Simulation summary

Q: What does WC give for La2NiSi3 in Pmm2?
A: The ΔEf is -0.80 eV/atom.

Q: What does r2SCAN give for monoclinic magnesium gold fluoride MgAu₂F₈ in C2/m, No. 12 (remark: doubtful: it includes the strain energy of another functional's geometry)?
A: The ΔEf is -1.90 eV/atom.

Q: What does PET-MAD-S 1.6 (machine-learned potential) give for ZrTiSi in P4/nmm?
A: The ΔEf is -0.82 eV/atom.

Task: estimate the HSE06 result for tetragonal ordered Cs₀.₅K₀.₅HBr₂ in I422, No. 97.
Answer: ΔEf -1.14 eV/atom

Task: estimate the SCAN result for trigonal magnesium yttrium silver silicide MgYAg₂Si₂ in P3̄m1, No. 164.
Answer: ΔEf -0.38 eV/atom

Task: estimate the PBEsol result for tetragonal iron rhodium silicide FeRhSi₂ in P4/mmm, No. 123.
Answer: ΔEf -0.56 eV/atom

Task: estimate the PET-OMat-S (machine-learned potential) result for double perovskite Cs₂NaScBr₆.
Answer: ΔEf -1.91 eV/atom

Q: What does PBEsol give for tetragonal ordered MgSn₀.₅Si₀.₅N₂ in I4̄, No. 82?
A: The ΔEf is -0.82 eV/atom.

Task: estimate the r2SCAN+SOC result for monoclinic La-Ag-Cu compound La₂Ag₃Cu in Cm, No. 8.
Answer: ΔEf -0.26 eV/atom

Task: estimate the PET-OMat-S (machine-learned potential) result for Sc2InGaN4 in R3m.
Answer: ΔEf -0.90 eV/atom

Q: What does HSE06 give for NbWTiO9 in P3m1?
A: The ΔEf is -1.92 eV/atom.

Q: What does r2SCAN give for HfZn2 in P-3m1?
A: The ΔEf is -0.15 eV/atom.

Q: What does HSE06 give for orthorhombic C₃Ge₂Si in Imm2, No. 44 (remark: doubtful: it includes the strain energy of another functional's geometry)?
A: The ΔEf is 0.50 eV/atom.

Q: What does HSE06 give for tetragonal Sc-Mo-Zn compound Sc₂MoZn in P4/mmm, No. 123 (remark: doubtful: it includes the strain energy of another functional's geometry)?
A: The ΔEf is 0.02 eV/atom.

Q: What does AM05 give for rhombohedral zinc tin antimonide ZnSnSb₂ in R3m, No. 160 (remark: doubtful: it includes the strain energy of another functional's geometry)?
A: The ΔEf is 0.00 eV/atom.

Task: estimate the LAK result for PbCd3Se4 in I-42m (remark: doubtful: it includes the strain energy of another functional's geometry).
Answer: ΔEf -0.72 eV/atom